Q: What does LAK on r2SCAN geometries give for InAlP2 (P-4m2) with a substitutional Cd concentration of 3.4×10²⁰/cm³ (3.12% of In lattice sites) (periodically doped ordered alloy, neutral impurities, r2SCAN cell parameters from before doping, excluding SOC) (remark: not checked against measurements)?
A: The ratio of free-hole concentration to dopant concentration is 1.

Q: What does TASK on r2SCAN geometries give for InP (F-43m) at a substitutional Ca doping level of 6.1×10²⁰ cm⁻³ (In-site dopant fraction x = 3.12%) (periodic dopant array, charge state q = 0, cell fixed to the undoped r2SCAN+rVV10 lattice, no SOC) (remark: not checked against measurements)?
A: The ratio of free-hole concentration to dopant concentration is 1.

Q: What does TASK on r2SCAN geometries give for InAlP2 (P-4m2) with Cd on 12.5% of the Al sites (1.4×10²¹ cm⁻³) (ordered alloy, periodic array of neutral dopants, at the undoped r2SCAN lattice, no spin-orbit coupling) (remark: not checked against measurements)?
A: The ratio of free-hole concentration to dopant concentration is 1.

Q: What does TASK on r2SCAN geometries give for CdTe (F-43m) at a substitutional Cu doping level of 9.0×10²⁰ cm⁻³ (Cd-site dopant fraction x = 6.25%) (periodic dopant array, charge state q = 0, cell fixed to the undoped r2SCAN+rVV10 lattice, no SOC) (remark: not checked against measurements)?
A: The ratio of free-hole concentration to dopant concentration is 1.